{"compound": "orthorhombic ordered GeTe0.5Se0.5(010)", "space_group": "Pmc2_1", "system": "terminated by GeTe over GeSe", "method": "r²SCAN+rVV10", "surface energy per unit area [J/m2]": 0.3}
{"compound": "ZnAl2Te4", "space_group": "I-4", "system": "(110) surface, ending in half a plane of AlTe2 over Te", "method": "r²SCAN+rVV10", "surface energy per unit area [J/m2]": 0.6}